Calculated properties

| Formula | Symmetry | Functional | VRH shear modulus G [GPa] | Hill-averaged Young's modulus [GPa] | C11 [GPa] | C12 [GPa] | C13 [GPa] | C33 [GPa] |
|---|---|---|---|---|---|---|---|---|
| VFe2Pt3 | No. 123 | PET-OMat-S (machine-learned potential) | 95.90 | 246.8 | 364.3 | 39.39 | 155.5 | 320.9 |